DFT results

formula; symmetry; method; cell volume per atom [Å³ per atom]
CdHgZn3S5; R3m, no. 160; DFT-PBEsol; 21.5